Simulation summary

## ordered Ga₀.₅Al₀.₅Sb (space group P3m1, #156)
DFT (PBEsol) results
G_Hill: 29.28 GPa
Young's modulus (Voigt–Reuss–Hill average): 74.12 GPa
single-crystal elastic constant C11: 96.13 GPa
single-crystal elastic constant C12: 35.10 GPa
single-crystal elastic constant C13: 24.99 GPa

## GaTaO4 (space group I41/amd)
DFT (r2SCAN) results
electron effective mass: 1.71 m_0

## Sn₂TiN₂O (space group I4/mmm, #139)
vdW-DF2 results
remark: doubtful: it includes the strain energy of another functional's geometry
ΔEf: -0.64 eV/atom

## rutile niobium(IV) oxide (space group P4₂/mnm, #136)
DFT (PBEsol) results
N(E) within ~0.2 eV of EF: 0.519 states/eV per atom

## α-molybdenum(III) chloride (space group C2/m, #12), -3.6% (001) biaxial strain, out-of-plane dimension fixed
HSE06@PBE results
largest local magnetic moment (spin contribution): 1.414 Bohr magnetons

## strontium titanium trioxide (space group Amm2, #38), at 3 GPa
GW (G0W0@PBE) results
calculated E_gap: 3.35 eV
lab value: SrTiO3 (cubic perovskite) at ambient pressure: band gap = 3.3 eV (stated as direct at zone centre)

## Heusler FeCo₂Ge (space group Fm3̄m, #225)
DFT (r2SCAN) results
lowest q = 0 optical phonon frequency ν_opt (minus sign if imaginary): 216.3 1/cm

## ordered AlP₀.₂₅As₀.₇₅ (space group R3m, #160)
mBJ results
electron effective mass: 0.36 m_0

## BaCaTi2O6 (space group P4/mmm), +4.5% biaxial strain in the (110) plane, other dimensions held
MACE-MPA-0 (machine-learned potential) results
E_strain: 58.49 meV per atom
mean in-plane normal stress in the tension-positive convention: 14.90 GPa

## CsSnCl₂Br (space group P4/mmm, #123), ε_biax = +2% in the (001) plane
DFT (r2SCAN) results
E_strain: 4.912 meV per atom
mean in-plane normal stress in the tension-positive convention: 1.133 GPa

## ordered In₀.₂₅Sc₀.₂₅Al₀.₅N (space group P3m1, #156), +2% (101̄0) biaxial strain, out-of-plane dimension fixed
SevenNet-l3i5 (machine-learned potential) results
E_strain: 11.22 meV per atom
mean in-plane normal stress in the tension-positive convention: 6.702 GPa

## Ba2FeNbO6 (space group Amm2), -1% biaxial strain in the (001) plane
DFT (PBE) results
mean atomic volume: 13.6 Å^3/atom